Simulation summary

Pb3Sn3SeTe5 (space group P2/m) by hybrid DFT (HSE06) => calculated gap between filled and empty levels 0.148 eV
triclinic As2 Ga7 In1 Sb6 (space group P1), neutral vacant Sb site (site 1 of 6), 32-atom cell by DFT (LDA) => calculated gap between filled and empty levels 0.000 eV
FeVO4 (space group Imma) by DFT (PBEsol) => calculated gap between filled and empty levels 0.000 eV
YH2Cl (space group P6/mmm), neutral Cl vacancy, 32-atom cell by DFT (PBEsol) => calculated gap between filled and empty levels 0.000 eV
stannite Cu2CdSnS4 (space group I-42m), Lu substituting for Cd, 1 in 4 by TM => calculated gap between filled and empty levels 0.000 eV
pyrite-type palladium pernitride (space group Pa3̄), Y at the Pd position, 1 in 8 by SCAN => calculated gap between filled and empty levels 0.000 eV
RhGaSe3, Zn substituting for Ga in a sheet, 1 in 4 by vdW-DF2 => calculated gap between filled and empty levels 0.000 eV
tetragonal Al2 Ru1 (space group I4/mmm), Pb at the Ru position, 1 in 16 by TM => calculated gap between filled and empty levels 0.000 eV